Calculated properties

Crystal & Symmetry & Theory & Result \\
\hline
C$_{30}$H$_{38}$N$_{6}$O$_{4}$ & P$\bar{1}$ & r2SCAN+rVV10 & m$_{e}$* (2° from [100]) 6.5 m₀; effective electron mass at 6° to the b* axis 49 m₀ \\
Na2TlNbSe4 & Fmm2 & r2SCAN+rVV10 & effective mass of electrons along the crystallographic c axis 0.78 m₀; m$_{e}$*[010] 1.1 m₀; effective electron mass in the a direction 2.0 m₀ \\
2H-SnS$_{2}$ & - & r2SCAN+rVV10 & conduction-band effective mass parallel to the ab plane 0.37 m₀; effective mass of electrons along the crystallographic c axis 0.93 m₀ \\
C6H9Br2IN2 & P-1 & r2SCAN+rVV10 & m$_{e}$* at 7° from b 3.4 m₀; m$_{e}$* (8° from [100]) 36 m₀ \\
TlMgScCl$_{6}$ & P$\bar{3}$1c & r2SCAN+rVV10 & conduction-band effective mass parallel to the ab plane 7.2 m₀; effective mass of electrons along the crystallographic c axis 4.4 m₀ \\
Mn$_{4}$O(PO$_{4}$)$_{2}$ & P2$_{1}$/c & r2SCAN+U & m$_{e}$*[010] 0.48 m₀; electron effective mass m* along a direction tilted 21° from the reciprocal axis a* 0.50 m₀; electron effective mass at 10° from [10$\bar{1}$] 0.52 m₀ \\
Zn$_{3}$AsI$_{3}$ & Pm & r2SCAN+rVV10 & m$_{e}$*[010] 0.16 m₀; conduction-band effective mass at 3° from the normal to the (001) plane 0.17 m₀; m$_{e}$* (3° from [100]) 0.23 m₀ \\
TlBi(SeO4)2 & R-3 & r2SCAN & conduction-band effective mass parallel to the ab plane 0.63 m₀; effective mass of electrons along the crystallographic c axis 4.4 m₀ \\
Tl2AgICl6 & C2/m & r2SCAN+rVV10 & m$_{e}$*[010] 0.18 m₀; m$_{e}$* (4° from [100]) 2.4 m₀; conduction-band effective mass at 4° from the normal to the (001) plane 11 m₀ \\
Li$_{5}$VO$_{4}$ & P$\bar{1}$ & r2SCAN+U & conduction-band effective mass at 18° from the normal to the (001) plane 9.2 m₀; m$_{e}$* (17° from [100]) 32 m₀ \\
V$_{6}$O$_{5}$F$_{19}$ & P1 & r2SCAN+U+rVV10 & m$_{e}$* at 16° from b 11 m₀; m$_{e}$* (14° from [100]) 34 m₀ \\
ZnPaCl$_{6}$ & C2/m & r2SCAN+rVV10 & electron effective mass along [10$\bar{1}$] 1.8 m₀; electron effective mass at 2° from [101] 6.5 m₀; m$_{e}$*[010] 16 m₀ \\